K2GeP2 (Ibam); r²SCAN+rVV10; average electron effective mass 1.10 m0
NaMn2H2Si3BO11 (P-1); r²SCAN+U; average electron effective mass 0.48 m0
Tl2CdSnBr6 (R3); r²SCAN+rVV10; average electron effective mass 0.40 m0
C13H13N3O5 (P-1); r²SCAN+rVV10; average electron effective mass 44.00 m0
Rb3Ac3NpS8 (R-3m); r²SCAN+rVV10; average electron effective mass 4.80 m0
CuF2·2H2O (C2/m); r²SCAN+rVV10; average electron effective mass 25.00 m0
CeOI (P4/nmm); r²SCAN+rVV10; average electron effective mass 2.50 m0
GaCrIrO6 (P42nm); r²SCAN+U; average electron effective mass 4.50 m0
Nb3IBr7 (P3m1); r²SCAN+rVV10; average electron effective mass 6.90 m0
C7H6N4Zn (C2/c); r²SCAN+rVV10; average electron effective mass 2.60 m0
Na3NdEr2Se6 (C2/m); r²SCAN+rVV10; average electron effective mass 0.50 m0
Bi2MoO6 (Pca21); r2SCAN; average electron effective mass 2.10 m0
RbGa(NH2)4 (P4/n); r²SCAN+rVV10; average electron effective mass 0.41 m0
BaFe(AsO4)2 (C2); r²SCAN+U; average electron effective mass 8.50 m0
TiNbI6 (C2/m); r²SCAN+U+rVV10; average electron effective mass 2.30 m0
C3H7N2O4PS (P21/c); r²SCAN+rVV10; average electron effective mass 5.20 m0
BaSnSi3O9 (P-6c2); r2SCAN; average electron effective mass 0.52 m0
Sb(SeO3)F (P21/m); r²SCAN+rVV10; average electron effective mass 0.91 m0
Tl3YSc2Te6 (C2/m); r²SCAN+rVV10; average electron effective mass 0.89 m0
KSn3Br7 (C2/m); r²SCAN+rVV10; average electron effective mass 0.42 m0
SrCd2Br6 (C2/m); r²SCAN+rVV10; average electron effective mass 0.41 m0
strontium magnesium tungstate (C2/m); r2SCAN; average electron effective mass 1.30 m0
TlNb(PO4)2 (C2/m); r2SCAN; average electron effective mass 1.70 m0
KPdPuS3 (Cmcm); r2SCAN; average electron effective mass 6.80 m0
KAgOsBr6 (P312); r²SCAN+rVV10; average electron effective mass 1.90 m0
CALGO (I4mm); r2SCAN; average electron effective mass 0.90 m0
C9H7BN10 (P-1); r²SCAN+rVV10; average electron effective mass 11.00 m0
Rb4Ca3H10 (I4/mmm); r2SCAN; average electron effective mass 0.84 m0
CaLaAgSe3 (P21/m); r²SCAN+rVV10; average electron effective mass 0.53 m0
K4AgCl6 (P4/mnc); r²SCAN+rVV10; average electron effective mass 1.80 m0
RbAm(CO3)2 (C2/c); r2SCAN; average electron effective mass 17.00 m0
Cd2PdBr8 (C2/m); r²SCAN+rVV10; average electron effective mass 6.90 m0